Calculations on In2La4O (space group I4/mmm, No. 139) with DFT (r2SCAN) yield a resistivity × MFP, worst axis of 65.5 ×10⁻¹⁶ Ω m².
Calculations on Zn8Mg3Y (space group P3m1, No. 156) with DFT (r2SCAN) yield a resistivity × MFP, worst axis of 21.0 ×10⁻¹⁶ Ω m².
Calculations on Ga2InCa6 (space group Immm, No. 71) with DFT (r2SCAN) yield a resistivity × MFP, worst axis of 38.3 ×10⁻¹⁶ Ω m² and a transport spin polarization of -7 %.
With DFT (r2SCAN), we obtain for ZnBa2Ge (space group P21/m, No. 11) a resistivity × MFP, worst axis of 212 ×10⁻¹⁶ Ω m².
With DFT (r2SCAN), we obtain for RhCo2W (space group Amm2, No. 38) a resistivity × MFP, worst axis of 33.4 ×10⁻¹⁶ Ω m².
Calculations on CoTa4Ge (space group P4/mcc, No. 124) with DFT (r2SCAN) yield a resistivity × MFP, worst axis of 27.8 ×10⁻¹⁶ Ω m².
With DFT (r2SCAN), we obtain for Bi2NdLi3 (space group P-3m1, No. 164) a resistivity × MFP, worst axis of 740 ×10⁻¹⁶ Ω m².
With DFT (r2SCAN), we obtain for Sc5P4Se (space group I4/m) a resistivity × MFP, worst axis of 29.1 ×10⁻¹⁶ Ω m².
Calculations on Ir2Cr (space group Pnma, No. 62) with DFT (r2SCAN) yield a resistivity × MFP, worst axis of 29.1 ×10⁻¹⁶ Ω m².
With DFT (r2SCAN), we obtain for Mg3Au4Ga2 (space group C2/m) a resistivity × MFP, worst axis of 15.3 ×10⁻¹⁶ Ω m².
Calculations on MnTaTe4 (space group C2/m) with r2SCAN+rVV10 yield a resistivity × MFP, worst axis of 59.2 ×10⁻¹⁶ Ω m² and a transport spin polarization of 60 %.
With DFT (r2SCAN), we obtain for Zr4RuBi2 (space group I4/mcm) a resistivity × MFP, worst axis of 63.1 ×10⁻¹⁶ Ω m² and a transport spin polarization of 11 %.
Calculations on ZnZr8 (space group I4/mmm, No. 139) with DFT (r2SCAN) yield a resistivity × MFP, worst axis of 18.1 ×10⁻¹⁶ Ω m².
Calculations on C16 FeZr2 with DFT (r2SCAN) yield a resistivity × MFP, worst axis of 13.1 ×10⁻¹⁶ Ω m² and a transport spin polarization of -4 %.
Calculations on Mo2W (space group Cmcm, No. 63) with DFT (r2SCAN) yield a resistivity × MFP, worst axis of 8.22 ×10⁻¹⁶ Ω m².
With DFT (r2SCAN), we obtain for ZnCu2RuY4 (space group R-3m, No. 166) a resistivity × MFP, worst axis of 14.0 ×10⁻¹⁶ Ω m².